## AsO2 (P42/mnm)
r2SCAN meta-GGA results
mean density of states in a window of roughly ±0.2 eV centred on E_F: 0.302 states/eV per atom

## AuInSeTe (#160)
DFT (PBEsol) results
mean density of states in a window of roughly ±0.2 eV centred on E_F: 0.140 states/eV per atom

## Hf3Mo2N5 (Immm), on the lattice of Hf3Ti2N5
DFT (PBE) results
mean density of states in a window of roughly ±0.2 eV centred on E_F: 0.434 states/eV per atom

## AuSn₈Sb (gold tin antimonide) (#21), +1.5% biaxial strain in the (100) plane
DFT (PBE) results
remark: doubtful
mean density of states in a window of roughly ±0.2 eV centred on E_F: 0.536 states/eV per atom
E_strain: 2.341 meV atom⁻¹

## Cr₃Co₃Ir₂ intermetallic (#187)
r2SCAN meta-GGA results
mean density of states in a window of roughly ±0.2 eV centred on E_F: 1.019 states/eV per atom

## ordered Hf₀.₅Zr₀.₅Se₁.₅Te₀.₅ (#156), -1% biaxial strain in the (0001) plane
optB88-vdW results
mean density of states in a window of roughly ±0.2 eV centred on E_F: 0.185 states/eV per atom

## MnFeCoNi intermetallic (#156), on the lattice of MnFePdNi
DFT (PBEsol) results
remark: doubtful
mean density of states in a window of roughly ±0.2 eV centred on E_F: 1.522 states/eV per atom
average Fermi velocity: 2.096 10⁵ m/s
near-E_F spin polarization: -27.18 %
maximum site-projected spin moment: 1.595 μ_B
polarization-averaged intraband plasma energy: 4.467 eV
bare in-plane plasma frequency ω_p,ab: 4.713 eV

## ZrGa2-type TiAl₂, +2% uniaxial strain along [010], other dimensions held
r2SCAN meta-GGA results
mean density of states in a window of roughly ±0.2 eV centred on E_F: 0.411 states/eV per atom
E_strain: 4.285 meV atom⁻¹
σ_uniaxial (tensile > 0): 4.324 GPa

## TiMoCN (#160)
revTPSS results
mean density of states in a window of roughly ±0.2 eV centred on E_F: 0.390 states/eV per atom
average Fermi velocity: 5.259 10⁵ m/s

## YVCoAu intermetallic (#38)
rSCAN results
mean density of states in a window of roughly ±0.2 eV centred on E_F: 0.637 states/eV per atom
average Fermi velocity: 2.557 10⁵ m/s

## MnFePtPd intermetallic (#47)
WC results
remark: not the ground state
mean density of states in a window of roughly ±0.2 eV centred on E_F: 1.057 states/eV per atom
near-E_F spin polarization: -56.31 %
maximum site-projected spin moment: 3.633 μ_B

## CoNi₃ intermetallic (#65), -1% biaxial strain in the (001) plane
r2SCAN meta-GGA results
mean density of states in a window of roughly ±0.2 eV centred on E_F: 0.979 states/eV per atom
average Fermi velocity: 3.108 10⁵ m/s
near-E_F spin polarization: -73.64 %
maximum site-projected spin moment: 1.902 μ_B
measured: unstrained CoNi3 (Fm-3m): ordered moment = 1.9 μB (for Co, neutron diffraction)

## NbPtSi₂ (niobium platinum silicide) (#47)
DFT (PBE) results
mean density of states in a window of roughly ±0.2 eV centred on E_F: 0.582 states/eV per atom
average Fermi velocity: 4.884 10⁵ m/s

## A15 V₃Ga
r2SCAN meta-GGA results
mean density of states in a window of roughly ±0.2 eV centred on E_F: 1.137 states/eV per atom
near-E_F spin polarization: -43.75 %
maximum site-projected spin moment: 0.502 μ_B

## Zr2HfCN2 (I4/mmm)
DFT (PBE) results
mean density of states in a window of roughly ±0.2 eV centred on E_F: 0.263 states/eV per atom

## Pd3Au3In2 (R-3m)
rev-vdW-DF2 results
mean density of states in a window of roughly ±0.2 eV centred on E_F: 0.371 states/eV per atom